HSE06 predicts that C on Si's site next to Ti on Si's site in beta-Si3N4 [P63/m] (charge -3, spin 1/2, about C1 symmetry, nucleus: Si with 4 N at 1.67 to 1.76 Å, 3.03 Å from the atom with the most spin) (remark: the isotropic part lacks core polarization) has an isotropic part of the ²⁹Si hyperfine tensor of -24.9 MHz and an anisotropic HF interaction constant b for ²⁹Si (defined by A∥ = a + 2b) of -0.79 MHz.
r²SCAN on HSE06 geometries predicts that substitutional S adjacent to substitutional Pt in diamond cubic Si (charge -1, spin 1/2, about Cs symmetry, nucleus: Si with 3 Si at 2.34 to 2.52 Å, 1 S at 2.66 Å and 1 Pt at 2.79 Å, 2.79 Å from the atom with the most spin) (remark: this charge is never the stable one; the isotropic part lacks core polarization) has an isotropic part of the ²⁹Si hyperfine tensor of 12.3 MHz and an anisotropic HF interaction constant b for ²⁹Si (defined by A∥ = a + 2b) of 0.36 MHz.
PBEsol on HSE06 geometries predicts that an interstitial Au atom in 4H-SiC (4H polytype, charge +2, spin 1/2, about Cs symmetry, nucleus: Si with 4 C at 1.84 to 1.89 Å, 1.84 Å from the atom with the most spin, mean of 2 alike) (remark: the isotropic part lacks core polarization) has an isotropic part of the ²⁹Si hyperfine tensor of 14.1 MHz and an anisotropic HF interaction constant b for ²⁹Si (defined by A∥ = a + 2b) of 0.32 MHz.
HSE06 gives vanadium replacing Si in Si<sub>2</sub>N<sub>2</sub>O [Cmc2<sub>1</sub>] (charge -2, spin 3/2, about C1 symmetry, nucleus: Si with 1 O at 1.65 Å and 3 N at 1.65 to 1.76 Å, 2.99 Å from the atom with the most spin) (remark: the isotropic part lacks core polarization) an isotropic part of the ²⁹Si hyperfine tensor of -8.25 MHz and an anisotropic HF interaction constant b for ²⁹Si (defined by A∥ = a + 2b) of -0.34 MHz.